First-principles data

[DFT (PBEsol)] Ag₂Cu₃F₈ in C2/m, #12, (110) facet, 15.3 Å film: work function = 6.37 eV